According to HSE06 on r2SCAN geometries (VASP), Bi on P's site at the coherent twin boundary on (111) in GaP [F-43m, No. 216] (twinned by rotation, not reflection, net charge 0) (remark: not checked against measurements) has a segregation energy (on the site nearest the fault plane, negative if bound) of -0.039 eV. At the PBEsol on r2SCAN geometries level, Ta on Au's site at the intrinsic stacking fault on (111) in Au [Fm-3m, No. 225] (remark: not checked against measurements) shows a segregation energy (on the site nearest the fault plane, negative if bound) of 0.068 eV and a segregation energy (on the lowest site near the fault, negative if bound) of 0.002 eV. At the PBEsol on rescaled r2SCAN geometries (VASP) level, Sn on P's site at the intrinsic stacking fault on (111) in AlP [F-43m, No. 216] (in the q = -1 charge state) (remark: not checked against measurements; uncertain by about 0.005 eV from the potential step across the fault) shows a segregation energy (on the site nearest the fault plane, negative if bound, from the side of the polar fault on which the guest's energy is lower) of -0.016 eV and a segregation energy (on the lowest site near the fault, negative if bound, from the side of the polar fault on which the guest's energy is lower) of -0.018 eV. At the r2SCAN level, Mo on W's site at the stacking fault on (110) in WSi2 [I4/mmm, No. 139] (R = 1/4[1-11]) (remark: not checked against measurements) shows a segregation energy (on the site nearest the fault plane, negative if bound) of -0.067 eV.